SevenNet-l3i5+D3(BJ) (machine-learned potential) run on Sr4CaS5 (I4/mmm) finished: ΔHf = -2.3 eV atom⁻¹
rSCAN run on ScPt5Si (P4/mmm) (remark: doubtful: it includes the strain energy of another functional's geometry) finished: ΔHf = -1.0 eV atom⁻¹
PET-OMat-S (machine-learned potential) run on Ge2Si7C (R3m) finished: ΔHf = 0.2 eV atom⁻¹
HSE06 run on Pb2ZnSn3S6 (C2/m) finished: ΔHf = -0.5 eV atom⁻¹
r²SCAN run on Sr2ZnAsBi (P21/m) finished: ΔHf = -1.0 eV atom⁻¹
SCAN run on Sc2S2Se (Immm) (remark: doubtful: it includes the strain energy of another functional's geometry) finished: ΔHf = -2.1 eV atom⁻¹
HSE06 run on Ti2W3S4Se6 (P3m1) (remark: doubtful: it includes the strain energy of another functional's geometry) finished: ΔHf = -0.7 eV atom⁻¹
r²SCAN+rVV10 run on WMo2STe3Se2 (Cm) finished: ΔHf = -0.5 eV atom⁻¹
RPA@r²SCAN run on Mg2NH (R-3m) finished: ΔHf = -0.6 eV atom⁻¹
vdW-DF run on LuCu4Au (F-43m) (remark: doubtful: it includes the strain energy of another functional's geometry) finished: ΔHf = -0.3 eV atom⁻¹
PBEsol run on PtCuAl (Ama2) finished: ΔHf = -0.6 eV atom⁻¹
r²SCAN run on MgTiAuPd (F-43m) finished: ΔHf = -0.6 eV atom⁻¹
r²SCAN run on CsKO2 (C2/c) finished: ΔHf = -1.1 eV atom⁻¹
r²SCAN+D3(BJ) run on Al2NP (P-4m2) finished: ΔHf = -0.9 eV atom⁻¹
MACE-MPA-0 (machine-learned potential) run on La2OS2 (Ibam) finished: ΔHf = -2.7 eV atom⁻¹
MACE-MPA-0 (machine-learned potential) run on IrPt (Pmma) finished: ΔHf = 0.2 eV atom⁻¹
r²SCAN run on MgCaAuAg (F-43m) finished: ΔHf = -0.5 eV atom⁻¹
PBEsol run on Sn2GeSi (C2/m) finished: ΔHf = 0.1 eV atom⁻¹
WC run on YAu4Ag2 (I4/mmm) finished: ΔHf = -0.4 eV atom⁻¹
r²SCAN run on MgIn2Se4 (Fd-3m) finished: ΔHf = -0.9 eV atom⁻¹
r²SCAN run on Ta2NbAu6Ga3 (Cmmm) finished: ΔHf = -0.1 eV atom⁻¹
LDA run on Al2PSb (I-42d) finished: ΔHf = -0.3 eV atom⁻¹
optB88-vdW run on PtPbSbO6 (P312) finished: ΔHf = -1.2 eV atom⁻¹
MS-PBEl run on W2Nb2Si7Ge (I4mm) finished: ΔHf = -0.3 eV atom⁻¹
PBEsol run on MgAs4 (P21/c) finished: ΔHf = -0.2 eV atom⁻¹; vs measured: MgAs4 (P41212): formation enthalpy -126 kJ/mol (298 K)
LDA run on Na2Ag2Br3I (C2) (remark: doubtful: it includes the strain energy of another functional's geometry) finished: ΔHf = -1.0 eV atom⁻¹
PBEsol run on Cd3Be2S4Se (R3m) finished: ΔHf = -0.7 eV atom⁻¹
PET-OMAD-S (machine-learned potential) run on LaSr4 (R-3m) finished: ΔHf = 0.2 eV atom⁻¹
HSE06 run on Cu3Al2NiO6 (C2/m) finished: ΔHf = -1.8 eV atom⁻¹
TM run on Zn2GeSiSb4 (I-42m) (remark: doubtful: it includes the strain energy of another functional's geometry) finished: ΔHf = 0.1 eV atom⁻¹
PBEsol run on MgBeSbH (P3m1) finished: ΔHf = -0.1 eV atom⁻¹
BLYP run on KLiSe (P-6m2) finished: ΔHf = -1.3 eV atom⁻¹